DFT results

trigonal Zr₄S₂Se₃Te₃ [P3m1] / LDA (remark: doubtful: it includes the strain energy of another functional's geometry) / E_f: -1.1 eV/atom
Al4PAs3 [Amm2] / LDA / E_f: -0.5 eV/atom